First-principles data

Br6 Cd2 Pb1 in C2/m; hybrid DFT (HSE06); theoretical lowest direct bandgap: 4.16 eV; bandgap calculated with spin–orbit coupling (SOC): 3.58 eV; theoretical spin-orbit-corrected direct band-gap energy: 3.81 eV